DFT results

compound  space group  case  theory  remark  result
ZrSiO4  I41/amd  Fe migration by the interstitial mechanism, path: the lowest for long-range travel along one line, charge +3  PBEsol  the supercell may bias an open shell's anisotropy; not checked against measurements  slope of migration energy vs. tensile biaxial strain in the (001) plane -40 meV/%; slope of the hopping barrier versus tensile strain for uniaxial loading along [100] -19 meV/%
hexagonal La2O3  -  migration of the Co interstitial, path: the lowest for long-range travel within one plane, charge +1  r2SCAN  the supercell may bias an open shell's anisotropy; not checked against measurements  slope of migration energy vs. tensile biaxial strain in the (001) plane -71 meV/%; lower limit over orientations of the slope of hopping barrier versus tensile strain, uniaxial loading along [100] -40 meV/%; (∂E_m/∂ε)_max over orientations, uniaxial stress along [100], tension positive 36 meV/%